First-principles data

Q: What does HSE06 give for Se on Si's site next to Te on Si's site in diamond cubic Si (Fd-3m) (charge +1, spin 1/2, about C3v symmetry, nucleus: Si with 4 Si at 2.34 to 2.36 Å, 5.79 Å from the atom with the most spin, mean of 3 alike) (remark: probably depends on the cell's size; sensitive to the k-mesh; the isotropic part lacks core polarization)?
A: The eigenvalue of A(²⁹Si) closest to zero is -15.0 MHz, the median-magnitude eigenvalue of A(²⁹Si) is -15.1 MHz and the silicon-29 hyperfine interaction along the principal axis of strongest coupling is -16.2 MHz.